Simulation summary

According to PBE, KLiNb2O6 in R32 has a length of lattice vector a of 5.536 Å, a unit cell dimension c of 13.88 Å, a density of 4.434 g/cc and a mean NN distance of 2.091 Å.